YZrRuIr in P4mm; r2SCAN; absorption cross section per particle volume (C_abs/V) for a small sphere immersed in water, 400 to 700 nm 15 μm²/μm³; absorption cross section per particle volume (C_abs/V) for a small sphere immersed in water, 700 to 1350 nm 4.8 μm²/μm³
La₄SiAs₂S in P2/m; r2SCAN+rVV10; absorption cross section per particle volume (C_abs/V) for a small sphere immersed in water, 400 to 700 nm 13 μm²/μm³; absorption cross section per particle volume (C_abs/V) for a small sphere immersed in water, 700 to 1350 nm 7.9 μm²/μm³
Mn6AlGe in P4/mmm; r2SCAN; absorption cross section per particle volume (C_abs/V) for a small sphere immersed in water, 400 to 700 nm 14 μm²/μm³; absorption cross section per particle volume (C_abs/V) for a small sphere immersed in water, 700 to 1350 nm 5.3 μm²/μm³
PdPt₂Cu in P4/mmm; r2SCAN; absorption cross section per particle volume (C_abs/V) for a small sphere immersed in water, 400 to 700 nm 15 μm²/μm³; absorption cross section per particle volume (C_abs/V) for a small sphere immersed in water, 700 to 1350 nm 2.8 μm²/μm³
Ti3NiIr2GaAl2 in Amm2; r2SCAN; absorption cross section per particle volume (C_abs/V) for a small sphere immersed in water, 400 to 700 nm 10 μm²/μm³; absorption cross section per particle volume (C_abs/V) for a small sphere immersed in water, 700 to 1350 nm 2.6 μm²/μm³
WFeRh₂ in I4/mmm; r2SCAN; absorption cross section per particle volume (C_abs/V) for a small sphere immersed in water, 400 to 700 nm 7.8 μm²/μm³; absorption cross section per particle volume (C_abs/V) for a small sphere immersed in water, 700 to 1350 nm 3.6 μm²/μm³
V5Al2C3 in R-3m; r2SCAN; absorption cross section per particle volume (C_abs/V) for a small sphere immersed in water, 400 to 700 nm 11 μm²/μm³; absorption cross section per particle volume (C_abs/V) for a small sphere immersed in water, 700 to 1350 nm 5.6 μm²/μm³
MgPd₁₂Bi₃ in P4/mmm; r2SCAN; absorption cross section per particle volume (C_abs/V) for a small sphere immersed in water, 400 to 700 nm 12 μm²/μm³; absorption cross section per particle volume (C_abs/V) for a small sphere immersed in water, 700 to 1350 nm 3.3 μm²/μm³